{"formula": "a-In–Ga–Zn–O with cation ratio In:Ga:Zn = 4:2:3", "case": "Zn atom (bonded to 4 O at 1.89 to 2.13 Å), no defects, quench #3", "xc": "r2SCAN with semicore states", "remark": "such values missed their lab check; a learned potential made the glass", "⁶⁷Zn NMR quadrupolar coupling parameter C_Q [MHz]": 32.1}
{"formula": "amorphous InGaZnO4 of low density (5.24 g/cm³)", "case": "Zn atom (bonded to 4 O; 3.02 Å from the defect) at an O vacancy holding one H (charge +1; as H on metal; the missing O was bonded to 2 Ga and 1 Zn; nearest metals Ga at 1.8 Å, Ga at 1.9 Å, Zn at 2.6 Å, Zn at 3.0 Å and Zn at 3.2 Å)", "xc": "HSE06 on r2SCAN geometries", "remark": "such values missed their lab check; a learned potential made the glass; the sign means little, as η is near 1", "⁶⁷Zn NMR quadrupolar coupling parameter C_Q [MHz]": -19.4}
{"formula": "a-InZnO (In:Zn = 1:3)", "case": "Zn atom (bonded to 4 O; to 3 O without the defect; 2.63 Å from the defect) at interstitial H (charge -1; as a hydroxyl; nearest metals Zn at 2.4 Å, Zn at 2.5 Å, Zn at 2.6 Å, Zn at 2.6 Å and Zn at 2.7 Å)", "xc": "HSE06 on r2SCAN geometries", "remark": "such values missed their lab check; a learned potential made the glass; it may ionize in a larger cell; metals trap two of the electrons, and in HSE06 such forms are almost never as stable as charge +1", "⁶⁷Zn NMR quadrupolar coupling parameter C_Q [MHz]": 26.5}
{"formula": "a-In–Ga–Zn–O with cation ratio In:Ga:Zn = 3:1:2", "case": "Zn atom (bonded to 4 O; 2.26 Å from the defect) at interstitial H (charge +1; as a hydroxyl; nearest metals Zn at 2.3 Å, Zn at 2.5 Å, Zn at 2.5 Å, In at 2.6 Å and In at 2.7 Å)", "xc": "r²SCAN", "remark": "such values missed their lab check; a learned potential made the glass; the sign means little, as η is near 1", "⁶⁷Zn NMR quadrupolar coupling parameter C_Q [MHz]": -21.0, "electric field gradient asymmetry parameter": 0.91}
{"formula": "a-In–Ga–Zn–O with cation ratio In:Ga:Zn = 1:3:6", "case": "Zn atom (bonded to 4 O; 3.90 Å from the defect) at an O vacancy holding one H (charge +1; as H on metal; the missing O was bonded to 2 Ga and 2 Zn; nearest metals Ga at 1.8 Å, Ga at 2.3 Å, Zn at 2.3 Å, Zn at 2.5 Å and Zn at 3.2 Å)", "xc": "HSE06 on r2SCAN geometries", "remark": "such values missed their lab check; a learned potential made the glass", "⁶⁷Zn NMR quadrupolar coupling parameter C_Q [MHz]": -35.5}
{"formula": "a-In–Ga–Zn–O with cation ratio In:Ga:Zn = 1:2:1", "case": "Zn atom (bonded to 3 O and 1 H; to 4 O without the defect; 1.92 Å from the defect) at an O vacancy holding two H (charge 0; as two H on metals; the missing O was bonded to 1 In, 2 Ga and 1 Zn; nearest metals Zn at 1.9 Å, Ga at 2.0 Å, In at 2.2 Å, Ga at 3.0 Å and Ga at 3.2 Å)", "xc": "LAK on r2SCAN geometries", "remark": "such values missed their lab check; a learned potential made the glass; includes a lasting rearrangement of the glass", "⁶⁷Zn NMR quadrupolar coupling parameter C_Q [MHz]": 30.2}
{"formula": "a-In–Ga–Zn–O with cation ratio In:Ga:Zn = 5:1:6", "case": "Zn atom (bonded to 4 O; 3.19 Å from the defect) at interstitial H (charge -1; as a hydroxyl; nearest metals Zn at 2.5 Å, In at 2.6 Å, In at 2.6 Å, Ga at 2.7 Å and Zn at 2.9 Å)", "xc": "HSE06 on r2SCAN geometries", "remark": "such values missed their lab check; a learned potential made the glass; it may ionize in a larger cell; metals trap two of the electrons, and in HSE06 such forms are almost never as stable as charge +1", "⁶⁷Zn NMR quadrupolar coupling parameter C_Q [MHz]": 18.6}
{"formula": "a-InZnO (In:Zn = 1:1)", "case": "Zn atom (bonded to 4 O; 2.42 Å from the defect) at an O vacancy holding one H (charge +1; as H on metal; the missing O was bonded to 1 In and 3 Zn; nearest metals Zn at 1.7 Å, In at 2.2 Å, Zn at 2.4 Å, Zn at 2.5 Å and In at 3.3 Å)", "xc": "r²SCAN", "remark": "such values missed their lab check; a learned potential made the glass", "⁶⁷Zn NMR quadrupolar coupling parameter C_Q [MHz]": -15.7, "electric field gradient asymmetry parameter": 0.81}